With PET-OMat-S (machine-learned potential), we obtain for Co2C (space group Pnnm) (-1.5% biaxial strain in the (001) plane) a lowest optical phonon at the zone centre (negative if imaginary) of 139.1 cm⁻¹.
With r2SCAN+D3(BJ), we obtain for monoclinic Rb₂WO₂F₄ (space group C2/m, monoclinic) a lowest optical phonon at the zone centre (negative if imaginary) of 63.69 cm⁻¹, a mean electronic relative permittivity of 2.549 and a long-wavelength refractive index (mean over directions) of 1.596.
With DFT (PBEsol), we obtain for trigonal AgCuF₆ (space group P312, trigonal) ([112̄0]–[11̄00] shear strain: +1.2%) a lowest optical phonon at the zone centre (negative if imaginary) of 132.1 cm⁻¹.
With r2SCAN meta-GGA, we obtain for rhombohedral Mg₂Zn₃SSe₄ (space group R3m, rhombohedral) (+0.8% biaxial strain parallel to (101̄0)) a lowest optical phonon at the zone centre (negative if imaginary) of 37.27 cm⁻¹.
Calculations on tetragonal Ag₂Cu₂InSn (space group I4mm, tetragonal) with MACE-MPA-0 (machine-learned potential) yield a lowest optical phonon at the zone centre (negative if imaginary) of 54.23 cm⁻¹.
Calculations on CdZnSeTe (space group P3m1) (-4.5% biaxial strain in the (0001) plane, other dimensions held) with HSE06 hybrid DFT yield a lowest optical phonon at the zone centre (negative if imaginary) of 17.57 cm⁻¹.
Calculations on trigonal Ti₆O (space group P3̄1m, trigonal) (+2% biaxial strain parallel to (112̄0)) with r2SCAN meta-GGA yield a lowest optical phonon at the zone centre (negative if imaginary) of 146.9 cm⁻¹.
With r2SCAN meta-GGA, we obtain for orthorhombic Nb₃B₄ (space group Immm, orthorhombic) (-2.4% biaxial strain parallel to (100)) a lowest optical phonon at the zone centre (negative if imaginary) of 199.8 cm⁻¹.
With r2SCAN meta-GGA, we obtain for trigonal MgCd₂Zn₅Te₈ (space group P3m1, trigonal) a lowest optical phonon at the zone centre (negative if imaginary) of 16.57 cm⁻¹, a mean lattice thermal conductivity at 300 K of 5.033 W/(m K), a lattice thermal conductivity across the c axis at 300 K of 5.760 W/(m K), a lattice thermal conductivity along the c axis at 300 K of 3.578 W/(m K) and a mean lattice thermal conductivity at 300 K with a single isotope of each element of 5.184 W/(m K).
Calculations on trigonal La₃AlS₆ (space group P3m1, trigonal) with r2SCAN meta-GGA yield a lowest optical phonon at the zone centre (negative if imaginary) of -96.96 cm⁻¹, a mean electronic relative permittivity of 7.370 and a long-wavelength refractive index (mean over directions) of 2.715.
Calculations on tetragonal ScNbGe (space group P4/nmm, tetragonal) with MACE-MPA-0 (machine-learned potential) yield a lowest optical phonon at the zone centre (negative if imaginary) of 108.9 cm⁻¹.
Calculations on Mg2HgZnS4 (space group P3m1) (at 4 GPa) with r2SCAN+D3(BJ) yield a lowest optical phonon at the zone centre (negative if imaginary) of 18.83 cm⁻¹, a mean electronic relative permittivity of 5.034 and a long-wavelength refractive index (mean over directions) of 2.244.
With BEEF-vdW, we obtain for rhombohedral MoS₂ (-1.5% [112̄0] uniaxial strain) a lowest optical phonon at the zone centre (negative if imaginary) of 274.0 cm⁻¹.
With MACE-MPA-0 (machine-learned potential), we obtain for TeSe3O (space group P1) (+1% biaxial strain in the (010) plane) a lowest optical phonon at the zone centre (negative if imaginary) of 27.42 cm⁻¹.
With PET-OMAD-S (machine-learned potential), we obtain for trigonal GaSc₃N₃As (space group P3m1, trigonal) (remark: doubtful: it relaxed to a cell whose proportions differ from the given one's by over 8%) a lowest optical phonon at the zone centre (negative if imaginary) of -31.09 cm⁻¹.
Calculations on rhombohedral Cd₂HgCu₂S₅ (space group R3m, rhombohedral) with DFT (PBEsol) yield a lowest optical phonon at the zone centre (negative if imaginary) of 23.32 cm⁻¹.
With DFT (PBEsol), we obtain for wolframite InTaO4 (space group P2/c) (-0.5% uniaxial strain along [010]) a lowest optical phonon at the zone centre (negative if imaginary) of 105.3 cm⁻¹, a mean electronic relative permittivity of 4.955 and a long-wavelength refractive index (mean over directions) of 2.226.
Calculations on orthorhombic PbS₂ (space group Pnnm, orthorhombic) with r2SCAN meta-GGA yield a lowest optical phonon at the zone centre (negative if imaginary) of -56.61 cm⁻¹.
With SevenNet-l3i5 (machine-learned potential), we obtain for orthorhombic Nb₂MnVPt₄ (space group Cmmm, orthorhombic) a lowest optical phonon at the zone centre (negative if imaginary) of 45.71 cm⁻¹.
Calculations on L12 TiAl₃ ([110]–[001] shear strain: +4.5%) with HSE06 hybrid DFT yield a lowest optical phonon at the zone centre (negative if imaginary) of 259.4 cm⁻¹.
Calculations on tetragonal PdCuZn₂ (space group P4/mmm, tetragonal) with PET-OMAD-S (machine-learned potential) yield a lowest optical phonon at the zone centre (negative if imaginary) of 131.2 cm⁻¹.
Calculations on trigonal Pt₉MgAl₂ (space group P3̄m1, trigonal) (fixed Pt₉Al₂Ga cell) with r2SCAN meta-GGA yield a lowest optical phonon at the zone centre (negative if imaginary) of 33.98 cm⁻¹.
With DFT (PBEsol), we obtain for orthorhombic AgSbO₂ (space group Pnma, orthorhombic) a lowest optical phonon at the zone centre (negative if imaginary) of 27.41 cm⁻¹, a mean electronic relative permittivity of 6.380 and a long-wavelength refractive index (mean over directions) of 2.526.
With DFT (PBEsol), we obtain for zinc-blende AlP (+1.2% [111] uniaxial strain) a lowest optical phonon at the zone centre (negative if imaginary) of 428.1 cm⁻¹, a mean electronic relative permittivity of 8.337, a long-wavelength refractive index (mean over directions) of 2.887 and a birefringence (extraordinary less ordinary index) of 0.016. Experimentally, unstrained AlP (F-43m) has an electronic permittivity of 7.56. Experimentally, unstrained AlP (zincblende, F-43m) has a refractive index of 3 (300 K).
With DFT (PBEsol), we obtain for K2CaH3F (space group Immm) a lowest optical phonon at the zone centre (negative if imaginary) of 66.62 cm⁻¹, a mean electronic relative permittivity of 2.768 and a long-wavelength refractive index (mean over directions) of 1.664.
Calculations on ilmenite-type MgGeO3 (space group R-3) (+0.5% uniaxial strain along [0001]) with DFT (PBEsol) yield a lowest optical phonon at the zone centre (negative if imaginary) of 196.2 cm⁻¹, a mean lattice thermal conductivity at 300 K of 14.90 W/(m K), a lattice thermal conductivity across the c axis at 300 K of 16.02 W/(m K), a lattice thermal conductivity along the c axis at 300 K of 12.65 W/(m K) and a mean lattice thermal conductivity at 300 K with a single isotope of each element of 15.26 W/(m K).
With PET-MAD-S 1.6 (machine-learned potential), we obtain for hexagonal Cu₅Si (space group P6̄2m, hexagonal) (-3% [112̄0] uniaxial strain) a lowest optical phonon at the zone centre (negative if imaginary) of 124.8 cm⁻¹.
Calculations on trigonal InGaPAs (space group P3m1, trigonal) (+0.8% biaxial strain parallel to (101̄0)) with r2SCAN meta-GGA yield a lowest optical phonon at the zone centre (negative if imaginary) of 35.24 cm⁻¹.
With r2SCAN meta-GGA, we obtain for monoclinic InGaAl₂Sb₂As₂ (space group Cm, monoclinic) a lowest optical phonon at the zone centre (negative if imaginary) of 41.52 cm⁻¹.
Calculations on rhombohedral LiCa₂AgBr₆ (space group R3, rhombohedral) (+3% [11̄00] uniaxial strain) with HSE06 hybrid DFT yield a lowest optical phonon at the zone centre (negative if imaginary) of 34.14 cm⁻¹.
With PET-OMat-S (machine-learned potential), we obtain for rhombohedral Mn₂InSbO₆ (space group R3, rhombohedral) (remark: not the ground state) a lowest optical phonon at the zone centre (negative if imaginary) of 130.5 cm⁻¹.
Calculations on trigonal TaNbV₂C₂ (space group P3m1, trigonal) with MACE-MPA-0 (machine-learned potential) yield a lowest optical phonon at the zone centre (negative if imaginary) of 60.00 cm⁻¹.